Calculations on Ta-site Pb (PbTa) (site 1 of 2) in TiTa₂WN₄ [P3m1] (substituted fraction x = 1/8) with rMS-RPBEl yield a D(E) averaged from about 0.4 eV below to about 0.4 eV above EF of 0.292 states/eV per atom.
Calculations on Cr₅Fe₃ [Cmmm] with GGA-PBEsol yield a lowest zone-centre optic mode frequency (negative when imaginary) of 75.68 cm^-1.
Calculations on a 2D sheet of ScOBr with DFT-LDA yield a CBM depth below vacuum of 4.4 eV.
With PET-OMAD-S+D3(BJ) (machine-learned potential), we obtain for BeCd₄SeS₄ [P1] a formation energy from the elements of -0.7 eV atom⁻¹.
Calculations on the (11-20) surface of Ti4C2GeSn [P-6m2] (6.2 Å film) with HSE yield a D(E) averaged from about 0.2 eV below to about 0.2 eV above EF of 0.392 states/eV per atom.
Calculations on Pt₅PdTe₄S₈ [P1] with BEEF-vdW (remark: doubtful: it includes the strain energy of another functional's geometry) yield a formation energy from the elements of -0.3 eV atom⁻¹.
Calculations on Sn substituting for Zn in LaHg2Zn [Fm-3m] (1 in 8) with r²SCAN yield a D(E) averaged from about 0.4 eV below to about 0.4 eV above EF of 0.423 states/eV per atom.
With HSE, we obtain for the (100) facet of LaNiRhSn₂ [P4/nmm] (8.8 Å thick film) a D(E) averaged from about 0.2 eV below to about 0.2 eV above EF of 0.488 states/eV per atom.